With r²SCAN+rVV10, we obtain for a shorted metal/Al0.67Sc0.33N/metal structure ((0001)-oriented wurtzite film, Ru(0001) electrodes) (8 cation planes thick, ordered alloy with zigzag chains of the rarer cation, hcp Ru strained to fit the film, abrupt single-domain model, with 1/3 N added for each outermost cation at its top interface, polarized toward the top interface, at the interface that the polarization points toward) (remark: not checked against measurements) an areal density of contacts from the film's N to the electrode's Ru of 10.9 per nm², a shortest length of contacts from the film's N to the electrode's Ru of 1.95 Å, a mean length of contacts from the film's N to the electrode's Ru of 1.98 Å, an areal density of contacts from the film's Al to the electrode's Ru of 8.4 per nm², a shortest length of contacts from the film's Al to the electrode's Ru of 2.79 Å and a mean length of contacts from the film's Al to the electrode's Ru of 3.02 Å.